| Crystal | Space group | System | Theory | Remark | Result |
|---|---|---|---|---|---|
| graphite (C) | P6_3/mmc | single iridium impurity atom | r2SCAN+rVV10 | it replaces C | E_sol relative to the pure solute element 5.59 eV; dissolution energy at saturation 5.59 eV; solute relaxation volume 6.7 Å³ per solute atom |
| Ni3Cu | Pm-3m | dilute Te solute | r2SCAN | it replaces Cu; with a chemical potential of 0.0 eV for the replaced atom | E_sol relative to the pure solute element 0.33 eV |
| hexagonal close-packed Zr | - | single tellurium impurity atom | r2SCAN | it replaces Zr | E_sol relative to the pure solute element -1.25 eV; dissolution energy at saturation 1.06 eV; solute relaxation volume -4.6 Å³ per solute atom; maximum binding energy between the solute and a neighbouring vacancy 0.44 eV |
| In4SbAs3 | P-43m | dilute Mn solute | r2SCAN+rVV10 | it replaces In; with a chemical potential of -0.4 eV for the replaced atom | E_sol relative to the pure solute element 0.27 eV |
| PrRhIn5 | P4/mmm | single aluminum impurity atom | r2SCAN | it replaces In; with a chemical potential of -0.39 eV for the replaced atom | E_sol relative to the pure solute element -0.34 eV |
| cubic CaAuBi | - | single silicon impurity atom | r2SCAN+rVV10 | it replaces Bi; with a chemical potential of -0.56 eV for the replaced atom | E_sol relative to the pure solute element 0.02 eV |
| Zr3Al3C5 | P6_3/mmc | single silicon impurity atom | r2SCAN | it replaces Al; with a chemical potential of -0.5 eV for the replaced atom | E_sol relative to the pure solute element -0.02 eV |
| ScGe | Cmcm | single tellurium impurity atom | r2SCAN | it replaces Ge; with a chemical potential of -0.61 eV for the replaced atom | E_sol relative to the pure solute element -0.14 eV |